CCSD(T)//ωB97X-D3(BJ) predicts that the gas-phase dissociative ionization e⁻ + tBuNH2 → NHtBu⁺ (rearranged) + H + 2 e⁻ (parent molecule: tert-butylamine) has a thermochemical threshold energy at 0 K of 9.30 eV.
harmonic transition-state theory on r2SCAN+rVV10//rev-vdW-DF2 gives the surface reaction Co(CH2CHCH2)(CO)3_ads → Co(CO)3_ads + CH2CHCH2_ads at the Al/Co-terminated (110) surface of CoAl (remark: the same calculation in rev-vdW-DF2 missed its lab check on barriers; the program warned about an electronic state; the slab's lower magnetic state isn't used) a log10 of the forward rate constant in s⁻¹ (200 °C) of 7.8, a log10 of the forward rate constant in s⁻¹ (300 °C) of 8.9, a log10 of the forward rate constant in s⁻¹ (400 °C) of 9.7, a log10 of the backward rate constant in s⁻¹ (300 °C, per site at unit coverages) of -18.9 and a log10 of the reaction probability per collision from the gas (300 °C) of -1.8.